Simulation summary

According to r2SCAN meta-GGA, substitutional tantalum on the aluminum site in ordered In0.125Al0.875N (space group Cm, no. 8) (ordered compound, not a random alloy, Wyckoff site 4b, 4 × N at d_avg = 1.90 Å) has a r_min(Ta–N), charge state q = +1 of 1.97 Å, a Δr(Ta) from the lattice site, q = +1 of 0.20 Å, a r_min(Ta–N), charge state q = 0 of 2.06 Å and a Δr(Ta) from the lattice site, q = 0 of 0.27 Å.